First-principles data

formula; space group; system; theory; remark; Griffith fracture toughness K_Ic (min. over crack front orientations) [MPa m^0.5]; maximum Griffith mode-I fracture toughness over crack-front directions [MPa m^0.5]
Ga2O3; C2/m; cleavage on the (111) plane, β-gallia-type structure, axes b < c < a, β = 104°; r²SCAN; "this method missed its lab check; a lower structure may be missing; leaves out plastic flow and lattice trapping"; 0.84; 0.89